Calculated properties

Formula & System & Functional & Remark & Nearest-neighbor Ag-O distance (charge state -1) [Å] & off-centre displacement of the Ag atom at charge -1 [Å] \\
\hline
ferroelectric LiNbO$_{3}$ & $\mathrm{Ag_{Li}}$ & hybrid DFT (HSE06) & this charge state isn't settled & 2.20 & 0.53 \\